Calculated properties

r2SCAN run on Cr₂GeVSe₆ [R3] finished: magnetic moment at the V site = 1.86 μ_B
r2SCAN+U run on CaMoF₅ [P2₁/c] finished: magnetic moment at the Mo site = 1.69 μ_B